{"compound": "tetragonal NbSeSi", "space_group": "P4/nmm", "method": "rVV10", "density of states within about 0.4 eV of the Fermi energy [states/eV per atom]": 0.450}
{"compound": "MgPd4Zn3", "space_group": "P4/mmm", "system": "Pb substituting for Mg, 25% Pb", "method": "mBEEF", "density of states within about 0.4 eV of the Fermi energy [states/eV per atom]": 0.245}
{"compound": "monoclinic C3N2Zr6", "space_group": "C2/m", "method": "OFR2", "density of states within about 0.4 eV of the Fermi energy [states/eV per atom]": 0.311}
{"compound": "rhombohedral N8Sc5Zr3", "space_group": "R-3m", "method": "v2-sregTM", "density of states within about 0.4 eV of the Fermi energy [states/eV per atom]": 0.204}
{"compound": "trigonal HfTe2 (hafnium(IV) telluride)", "space_group": "P-3m1", "system": "neutral interstitial F, biaxial ε_∥ = -2.4% on (0001), 27 atoms/cell", "method": "rev-vdW-DF2", "density of states within about 0.4 eV of the Fermi energy [states/eV per atom]": 0.301}
{"compound": "rhombohedral Al4C6Hf2Zr", "space_group": "R-3m", "system": "neutral interstitial H, periodic cell with 52 atoms", "method": "r2SCAN+SOC", "density of states within about 0.4 eV of the Fermi energy [states/eV per atom]": 0.084}
{"compound": "hexagonal AuIn3Pd5", "space_group": "P63/mcm", "system": "Zn at the Pd position (14-fold site), 1/20 substitution", "method": "PBEsol", "density of states within about 0.4 eV of the Fermi energy [states/eV per atom]": 0.359}
{"compound": "Sn7Ge2Si7", "space_group": "P2", "method": "r2SCAN+rVV10", "density of states within about 0.4 eV of the Fermi energy [states/eV per atom]": 0.037}